Calculated properties

When a neutral As interstitial in GaAl5As6 [C2/m] (36-atom cell, from the pure elements) is calculated with PET-OMat-S (machine-learned potential), the formation energy is 1.0 eV.

When a neutral hafnium vacancy defect (site 2 of 2) in ordered Hf₀.₇₅Zr₀.₂₅O₂ [I4̄2m] (24 atoms per supercell, pure elements as reference) is calculated with LAK (remark: doubtful: it includes the strain energy of another functional's geometry), the formation energy is 17.3 eV.

When a neutral sulfur vacancy defect in Zn₃SSeTe [P3m1] (+0.75% biaxial strain in the (0001) plane of the ordered structure, 24-atom supercell, referenced to the pure elements) is calculated with DFT-PBE, the formation energy is 3.1 eV.

We ran DFT-PBE on a neutral oxygen interstitial defect in fcc Al (27 atoms per supercell, pure elements as reference) and found that its formation energy is -3.4 eV.

We ran DFT-PBE on a neutral arsenic vacancy defect in PdAs₂ [Pa3̄] (24-atom supercell, Pd-rich conditions) (remark: doubtful: it includes the strain energy of another functional's geometry) and found that its formation energy is 1.0 eV.

When a neutral Si vacancy (site 2 of 2) in GeSi3O8 [Cmmm] (24-atom cell, from the pure elements) is calculated with rSCAN (remark: doubtful: it includes the strain energy of another functional's geometry), the formation energy is 15.0 eV.

We ran SevenNet-l3i5 (machine-learned potential) on a neutral Ba vacancy in BaMg2Bi2 [P-3m1] (under +1.5% of biaxial strain in the (0001) plane, 30-atom cell, from the pure elements) and found that its formation energy is 2.6 eV.

When the neutral germanium self-interstitial in Ge₃N₄ [I4̄3d] (28-atom supercell, Ge-rich conditions) is calculated with DFT-PBE (remark: doubtful), the formation energy is 7.2 eV.

When a neutral magnesium vacancy defect (site 1 of 2) in ordered Mg₀.₂₅Cd₀.₅Zn₀.₁₂₅Hg₀.₁₂₅Te [Imm2] (32 atoms per supercell, pure elements as reference) is calculated with PET-OMat-S (machine-learned potential), the formation energy is 3.1 eV.

We ran MACE-MPA-0 (machine-learned potential) on a neutral oxygen vacancy defect (site 2 of 3) in LaYAl₂O₆ [Imm2] (60 atoms per supercell, pure elements as reference) and found that its formation energy is 5.7 eV.

We ran PBE+D3(BJ) on a neutral bismuth vacancy defect (site 1 of 3) in tsumoite (BiTe) (36-atom supercell, Te-rich conditions) (remark: doubtful) and found that its formation energy is 1.6 eV.

When a neutral indium antisite on the aluminum site (site 2 of 2) in In₂AlN₃ [P3m1] (36 atoms per supercell, pure elements as reference) is calculated with DFT (r2SCAN), the formation energy is 2.3 eV.